Interstitial Ti (Ti_i) in rhombohedral Bi2Te3 [R-3m] was studied in DD-RSH-CAM (remark: this charge state isn't settled), where its nearest-neighbour distance dNN of Ti (neighbour: Te), charge +3 equals 2.84 Å and its nearest-neighbour distance dNN of Ti (neighbour: Te), charge +2 equals 2.91 Å.